crystal	symmetry	theory	a-axis length [Å]	c lattice constant [Å]
La2Mo2O7	I41/amd	r2SCAN	7.490	10.59